Calculations on ordered Mg0.4Zn0.6 [R-3m, No. 166] with r2SCAN yield an atomic volume of 17 Å^3/atom. With PBEsol, we obtain for Ga2BN2P [Imm2] a wavenumber of the lowest-lying optical phonon at the Brillouin zone centre (negative if imaginary) of 167.7 cm^-1, a κl,avg (300 K) of 75.43 W/mK and an orientation-averaged phonon thermal conductivity at 300 K for isotopically pure material of 80.52 W/mK. Calculations on LiTaRuPb [F-43m, No. 216] with rMS-RPBEl yield an atomic volume of 16 Å^3/atom. With WC, we obtain for PdNiF6 [R-3] (+0.75% shear strain between [0001] and [11-20]) a max. atomic spin moment ms of 1.563 μB, an energy relative to the unstrained structure of 0.108 meV/atom and a shear stress component of 0.461 GPa. Calculations on SiGeO4 [Cm] with HSE06 yield an E_f of -2.3 eV per atom. With LDA, we obtain for Ga3N2As [I-4m2, No. 119] a N(E) within ~0.2 eV of EF of 0.099 states/eV per atom. With MACE-MPA-0 (machine-learned potential), we obtain for TaRuFe4 [F-43m, No. 216] a wavenumber of the lowest-lying optical phonon at the Brillouin zone centre (negative if imaginary) of 97.78 cm^-1. With r2SCAN, we obtain for TiPd2 [I4/mmm, No. 139] ([100] axis strained uniaxially by +2%) a wavenumber of the lowest-lying optical phonon at the Brillouin zone centre (negative if imaginary) of 134.7 cm^-1. Calculations on ordered Cd0.2Zn0.8S0.2Te0.8 [I-4, No. 82] (keeping the MgZn4STe4 lattice) with r2SCAN yield a static k value of 11. With SevenNet-0 (machine-learned potential), we obtain for In3AsS2 [Immm, No. 71] a bulk elastic modulus of 51 GPa. Calculations on AgAuI2 [P6_3/mmc, No. 194] with r2SCAN yield an atomic volume of 36 Å^3/atom. Calculations on K2HfTeO6 [Fm-3m, No. 225] with r²SCAN+D3(BJ) yield a wavenumber of the lowest-lying optical phonon at the Brillouin zone centre (negative if imaginary) of 143.7 cm^-1, a relative permittivity εr (electronic contribution, averaged over directions) of 3.842, a static refractive index n(0) averaged over directions of 1.960 and a Δn (ne − no) of 0.000. With r2SCAN, we obtain for LiCaZrAu [F-43m, No. 216] a D_calc of 6.516 g/cm³, an average distance from each atom to its closest neighbor of 3.027 Å, an a of 6.991 Å and a mean distance d_avg of the 8 nearest atoms from the Ca site of 3.027 Å. Calculations on Ca3S2Se [P-3m1, No. 164] with LDA yield a me* of 0.40 m0. With WC, we obtain for RbK2ScCl6 [R-3, No. 148] (remark: doubtful: it includes the strain energy of another functional's geometry) an energy of mixing ΔE_mix (reference states: K3ScCl6 and Rb3ScCl6, both in space group R-3) of 4.903 meV/atom. With MACE-MPA-0 (machine-learned potential), we obtain for Sc3CoAl3Sn2 [P-62m, No. 189] an elastic constant C44 of 66.35 GPa, a Poisson's ratio (Voigt–Reuss–Hill average) of 0.253, a longitudinal sound velocity vl (polycrystalline) of 5.401 km s⁻¹, a polycrystalline shear wave velocity of 3.104 km s⁻¹ and a ΘD (elastic) of 383.8 K.